Calculations on an unsupported 8-cation-layer HfO2 (011) slab cleaved from the monoclinic P21/c phase (with 3 adsorbed HF per face in a 37 Å² surface unit cell) with one-shot HSE06 on r2SCAN+rVV10 orbitals and geometries (remark: not checked against measurements; sensitive to the arrangement of H; the k-mesh can miss a band edge) yield an electron affinity (from the bulk band edge, mean of both faces) of 2.81 eV. With one-shot HSE06 on r2SCAN+rVV10 orbitals and geometries, we obtain for an unsupported 5-cation-layer Hf0.5Zr0.5O2 (101) slab cleaved from the tetragonal P42/nmc phase (Miller indices referred to a 3.6 × 3.6 × 5.2 Å cell, alternating Hf and Zr planes, 4 HF adsorbed per 45 Å² cell on each surface) (remark: not checked against measurements; it may have no barrier to the lower form; sensitive to the arrangement of H; only metastable; the k-mesh can miss a band edge) an electron affinity (from the bulk band edge, face with the higher vacuum level) of 1.99 eV and an electron affinity (from the bulk band edge, face with the lower vacuum level) of 1.96 eV. Calculations on an unsupported 8-cation-layer (101) slab cleaved from ferroelectric o-ZrO2 (Pca21) (polar axis along c, 3 H2O adsorbed on each surface and 1 H⁺ transferred from the positive to the negative surface per 37 Å² cell) with r2SCAN+rVV10 (remark: not checked against measurements; sensitive to the arrangement of H; the k-mesh can miss a band edge) yield an electron affinity (from the bulk band edge, polarization's positive face) of 1.09 eV and an electron affinity (from the bulk band edge, polarization's negative face) of 1.34 eV. With r2SCAN+rVV10, we obtain for an unsupported 6-cation-layer slab model of the rutile (P42/mnm) TiO2 (100) surface (double-sided adsorption, 5 H2O per side per (2×2) cell of 54 Å²) (remark: not checked against measurements; some molecules are loosely bound and turn easily; sensitive to the arrangement of H; the k-mesh can miss a band edge) an electron affinity (from the bulk band edge, mean of both faces) of 4.11 eV.